Task: estimate the rev-vdW-DF2 result for an ordered monolayer of the sulfonic acid C4H10O3S (R-SO3H → RSO3* + ½ H2, R = butyl) on clean W(110) single-crystal surface (3.54 molecules/nm², 1 per cell) (remark: this kind of calculation missed its lab check; such tilts were far too large).
Answer: tilt of the tails from the surface normal 70 degrees

Q: What does rev-vdW-DF2 give for an ordered monolayer of the amine C18H39N (R-NH2 → RNH2*, R = octadecyl) on clean Cu(100) single-crystal surface (3.94 molecules/nm², 1 per cell) (remark: this kind of calculation missed its lab check; such tilts were far too large)?
A: The tilt of the tails from the surface normal is 48 degrees.

Q: What does rev-vdW-DF2 give for an ordered monolayer of the phosphonic acid C12H27O3P (R-PO(OH)2 → RPO3* + H2, R = dodecyl) on clean Au(111) single-crystal surface (3.43 molecules/nm², 1 per cell) (remark: this kind of calculation missed its lab check; such tilts were far too large; without the herringbone reconstruction)?
A: The tilt of the tails from the surface normal is 50 degrees.

Task: estimate the rev-vdW-DF2 result for an ordered monolayer of the thiol C8H18S (R-SH → RS* + ½ H2, R = octyl) on clean Mo(110) single-crystal surface (3.58 molecules/nm², 1 per cell) (remark: this kind of calculation missed its lab check; such tilts were far too large).
Answer: tilt of the tails from the surface normal 51 degrees

Task: estimate the rev-vdW-DF2 result for an ordered monolayer of the thiol C6H6S (R-SH → RS* + ½ H2, R = phenyl) on bare Ag(111) (3.47 molecules per nm², 1 per cell) (remark: this kind of calculation missed its lab check; without the metal adatoms that real thiolates bind; such tilts were far too large).
Answer: tilt of the tails from the surface normal 45 degrees

Q: What does rev-vdW-DF2 give for an ordered monolayer of the thiol C11H22S (R-SH → RS* + H*, R = undec-10-enyl, H* on a surface anion) on pristine (111) face of Cu2O (3.23 molecules/nm², 1 per cell) (remark: this kind of calculation missed its lab check; such tilts were far too large; a non-stoichiometric surface may be more stable; includes a rearrangement of the surface)?
A: The tilt of the tails from the surface normal is 51 degrees.

Q: What does rev-vdW-DF2 give for an ordered monolayer of the phosphonic acid C4H11O3P (R-PO(OH)2 → RPO3H* + ½ H2, R = butyl) on clean Co(0001) single-crystal surface (4.76 molecules/nm², 1 per cell) (remark: this kind of calculation missed its lab check; such tilts were far too large)?
A: The tilt of the tails from the surface normal is 19 degrees.

Q: What does rev-vdW-DF2 give for an ordered monolayer of the carboxylic acid C13H26O2 (R-COOH → RCOO* + ½ H2, R = dodecyl) on pristine (100) face of TiN (3.74 molecules/nm², 1 per cell) (remark: this kind of calculation missed its lab check; such tilts were far too large)?
A: The tilt of the tails from the surface normal is 48 degrees.

Q: What does rev-vdW-DF2 give for an ordered monolayer of the carboxylic acid C12H24O3 (R-COOH → RCOO* + H*, R = 11-hydroxyundecyl, H* on a surface anion) on pristine (0001) face of the α polymorph of Al2O3 (2.56 molecules/nm², 1 per cell) (remark: this kind of calculation missed its lab check; such tilts were far too large)?
A: The tilt of the tails from the surface normal is 61 degrees.

Q: What does rev-vdW-DF2 give for an ordered monolayer of the aminosilane C15H35NSi (O-H* + R-SiMe2(NMe2) → O-SiMe2R* + HNMe2, R = undecyl) on β-Si3N4(0001) (6.0 OH/nm², 6.0 NH/nm²) (2 molecules/nm², 1 per cell) (remark: this kind of calculation missed its lab check; such tilts were far too large)?
A: The tilt of the tails from the surface normal is 67 degrees.

Task: estimate the rev-vdW-DF2 result for an ordered monolayer of the phosphonic acid C8H19O3P (R-PO(OH)2 → RPO3H* + H*, R = octyl, H* on a surface anion) on clean (001) surface of monoclinic WO3 (1.84 molecules/nm², 1 per cell) (remark: this kind of calculation missed its lab check; such tilts were far too large; protons moved, so the layer isn't quite the equation's product).
Answer: tilt of the tails from the surface normal 71 degrees

Task: estimate the rev-vdW-DF2 result for an ordered monolayer of the carboxylic acid C12H24O3 (R-COOH → RCOO* + ½ H2, R = 11-hydroxyundecyl) on clean Ru(0001) single-crystal surface (3.97 molecules/nm², 1 per cell) (remark: this kind of calculation missed its lab check; such tilts were far too large).
Answer: tilt of the tails from the surface normal 48 degrees

Q: What does rev-vdW-DF2 give for an ordered monolayer of the carboxylic acid C5H10O2 (R-COOH → RCOO* + H*, R = butyl, H* on a surface anion) on clean (001) surface of monoclinic HfO2 (3.79 molecules/nm², 1 per cell) (remark: this kind of calculation missed its lab check; such tilts were far too large; includes a rearrangement of the surface)?
A: The tilt of the tails from the surface normal is 56 degrees.

Task: estimate the rev-vdW-DF2 result for an ordered monolayer of the thiol C8H18S (R-SH → RS* + ½ H2, R = octyl) on clean Pt(111) single-crystal surface (5 molecules/nm², 1 per cell) (remark: this kind of calculation missed its lab check; such tilts were far too large).
Answer: tilt of the tails from the surface normal 31 degrees

Task: estimate the rev-vdW-DF2 result for an ordered monolayer of the phosphonic acid C8H19O3P (R-PO(OH)2 → RPO3H* + H*, R = octyl, H* on a surface anion) on bare rutile TiO2(110) (2.61 molecules/nm², 1 per cell) (remark: this kind of calculation missed its lab check; sensitive to the slab's thickness; such tilts were far too large).
Answer: tilt of the tails from the surface normal 64 degrees